Simulation summary

Formula & System & Theory & Remark & Lowest temperature of the ALD window (scanned from 50 to 400 °C) [°C] \\
\hline
thermal ALD of Ir on Ir(100) from Ir(MeCp)(chd), then H2O & doses: 10 Pa for 2 s then 100 Pa for 10 s, with 5 s purges, chd: 1,3-cyclohexadiene & a mean-field microkinetic model on r2SCAN+rVV10//rev-vdW-DF2 (worse than guessing on published processes) & this model missed its lab check; the precursor already loosens a ligand as it lands; the model has no sink for the precursor's carbon, so any that stays limits growth & 250 \\
thermal ALD of nickel on Ni(111) with Ni(CH$_2$CHCH$_2$)$_2$ as the precursor, followed by O$_3$ and then H$_2$ & doses: 10 Pa for 2 s then 100 Pa for 10 s then 100 Pa for 10 s, with 5 s purges & a mean-field microkinetic model on rev-vdW-DF2 (worse than guessing on published processes) & this model missed its lab check; may miss an oxide, with no Hubbard U; the model has no sink for the precursor's carbon, so any that stays limits growth; the precursor may go on decomposing, so the real window may end far lower; the film may be impure; by-products leave only because the model's crowding weakens their binding & 75 \\